First-principles data

formula  space group  method  result
Dy2B4O9  P-1  DFT-r2SCAN  elastic stiffness C11 314 GPa; elastic stiffness C12 89.0 GPa; elastic stiffness C13 115 GPa; elastic stiffness C22 282 GPa; elastic stiffness C23 122 GPa; elastic stiffness C33 312 GPa
Al₂Ni₉Zr  P4/mmm  DFT-r2SCAN  plasma frequency ωp 2.74 eV; Fermi velocity vF (rms) 2.33 ×10⁵ m/s; ρ·λ 19.3 ×10⁻¹⁶ Ω m²; lowest plasma frequency ωp 2.27 eV; highest plasma frequency ωp in any direction 2.95 eV; electrical resistivity times electron mean free path (ρ·λ) for transport along the best axis 16.1 ×10⁻¹⁶ Ω m²
KRaY(BO3)2  R3m  r²SCAN shifted to the HSE06 gap  direct optical absorption onset E_onset at 1 μm⁻¹ 6.78 eV; computed energy difference ΔE (absorption onset minus band gap) 1.21 eV; direct optical absorption onset E_onset at 10 μm⁻¹ 7.39 eV; direct absorption coefficient at 589 nm 0.00 per μm; ideal solar cell efficiency for a 0.5 μm thick absorber with direct absorption only 0.0 %
F₆InSrTl  Imma  DFT-r2SCAN  principal EFG component Vzz at the In site 15.6 ×10²¹ V/m²; electric field gradient asymmetry η at the indium nucleus 0.02; absolute value of the nuclear quadrupole coupling constant of indium 292 MHz; frequency of the uppermost In NQR line 48.6 MHz
CoGeNb  Pnma  DFT-r2SCAN  rigidity modulus 107 GPa; Young modulus 270 GPa; Poisson's coefficient ν 0.26; calculated density 8.89 g/cm3; bulk modulus 189 GPa; A^U 0.22
Sc3MgPd12  P4/mmm  DFT-r2SCAN  mean atoms-in-molecules (AIM) charge on Sc 1.66 e; mean atoms-in-molecules (AIM) charge on Mg 1.61 e; mean atoms-in-molecules (AIM) charge on Pd -0.55 e
AgCr₄MnSe₈  F4̄3m  DFT-r2SCAN  elastic stiffness C11 96.2 GPa; elastic stiffness C12 61.2 GPa; elastic stiffness C44 24.1 GPa
CdH₄Hg₃  Immm  DFT-HSE06  computed electronic band gap 0.00 eV
iron(III) hydrogen pyrophosphate (FeHP₂O₇)  P2₁/c  r²SCAN+U  2p-projected electron count per O site in the occupied bands 5.1; centre of gravity of the occupied O 2p states with respect to the top of the valence band -3.05 eV
BiNi₂SbSr  P2₁/m  DFT-r2SCAN  mean Bader basin volume V_Bader of Sr 18.9 Å³; mean Bader basin volume V_Bader of Ni 16.9 Å³; mean Bader basin volume V_Bader of Bi 27.6 Å³; mean Bader basin volume V_Bader of Sb 28.0 Å³
K₃Nd₃PaS₈  R3̄m  r²SCAN+rVV10  heat of formation -2.09 eV atom⁻¹
CuRh₅Si₂Y₂  P4/mbm  DFT-r2SCAN  principal EFG component Vzz at the Y site -6.37 ×10²¹ V/m²; electric field gradient asymmetry η at the yttrium nucleus 0.78; principal EFG component Vzz at the Cu site 0.73 ×10²¹ V/m²; electric field gradient asymmetry η at the copper nucleus 0.00; absolute value of the nuclear quadrupole coupling constant of copper 3.86 MHz; frequency of the uppermost Cu NQR line 1.93 MHz
C12H11BrO2  P21  r²SCAN+rVV10  heat of formation -0.15 eV atom⁻¹
Pd₂Te  I4/mmm  DFT-r2SCAN  DOS at EF 0.48 per eV per atom
Au₂Si₂U  P4/nmm  DFT-r2SCAN  absolute local spin moment on U including SOC 2.50 μB
Cl₆LiPuSr  P3̄1c  r²SCAN+rVV10  average volume per atom 27.4 A^3/atom
YAc(BO3)2  C2/c  DFT-r2SCAN  shortest B–O bond length 1.37 angstrom; shortest Y–O bond length 2.26 angstrom; shortest Ac–O bond length 2.56 angstrom
LaPd₆Sn₄  P6̄m2  DFT-r2SCAN  mean Bader basin volume V_Bader of La 22.8 Å³; mean Bader basin volume V_Bader of Pd 19.4 Å³; mean Bader basin volume V_Bader of Sn 18.9 Å³
CuGeNb  P4/nmm  DFT-r2SCAN  absolute value of the nuclear quadrupole coupling constant of copper 5.42 MHz; frequency of the uppermost Cu NQR line 2.71 MHz; principal EFG component Vzz at the Ge site 1.05 ×10²¹ V/m²; electric field gradient asymmetry η at the germanium nucleus 0.00; absolute value of the nuclear quadrupole coupling constant of germanium 4.96 MHz; frequency of the uppermost Ge NQR line 0.827 MHz
Bi₇F₁₁O₅  C2  DFT-r2SCAN  mean atoms-in-molecules (AIM) charge on Bi 2.13 e; mean atoms-in-molecules (AIM) charge on O -1.23 e; mean atoms-in-molecules (AIM) charge on F -0.79 e
Ag₂LaZn₄  I4/mmm  DFT-r2SCAN  bulk modulus B 85 GPa
OSeZn₂  I4̄2d  r²SCAN shifted to the HSE06 gap  computed energy difference ΔE (absorption onset minus band gap) 0.09 eV; direct optical absorption onset E_onset at 10 μm⁻¹ 3.23 eV; direct absorption coefficient at 589 nm 1.9 per μm; ideal solar cell efficiency for a 0.5 μm thick absorber with direct absorption only 22.6 %
FrNb₃O₁₀Ra₂  P4/mmm  DFT-HSE06  computed electronic band gap 2.87 eV
AlMg₂Rh₄Si  P4/mmm  DFT-r2SCAN  principal EFG component Vzz at the Rh site -0.65 ×10²¹ V/m²; electric field gradient asymmetry η at the rhodium nucleus 0.97; principal EFG component Vzz at the Al site -0.05 ×10²¹ V/m²; electric field gradient asymmetry η at the aluminum nucleus 0.00; absolute value of the nuclear quadrupole coupling constant of aluminum 0.189 MHz; frequency of the uppermost Al NQR line 0.057 MHz